Compound; Symmetry; System; Functional; Remark; Result
SiH₃CH₃ surface species on NiSi(010) with Ni and Si in the outermost layer (axis lengths b < a < c); -; -; optB88-vdW//rev-vdW-DF2; the same calculation in rev-vdW-DF2 missed its lab check on binding energies; "harmonic free energy of adsorption at 10 Pa (200 °C) 0.42 eV; harmonic free energy of adsorption at 10 Pa (300 °C) 0.67 eV; harmonic free energy of adsorption at 10 Pa (400 °C) 0.91 eV"
hexagonal ZrPtGa; P-62m; cell and coordinates from the r²SCAN meta-GGA; r2SCAN + Boltzmann transport with a constant relaxation time; "this method missed its lab check on Hall coefficients for a constant mean free path; so anisotropic that a polycrystal's value can lie far from the mean; numerically unsure, as it hardly conducts in one direction"; "ordinary weak-field Hall coefficient at 295 K (negative if electron-like) (field along a) 2.73 ×10⁻¹⁰ m³/C; ordinary weak-field Hall coefficient at 295 K (negative if electron-like) (field along c) -27.5 ×10⁻¹⁰ m³/C; ordinary weak-field Hall coefficient at 295 K (negative if electron-like) (averaged over directions) -7.34 ×10⁻¹⁰ m³/C"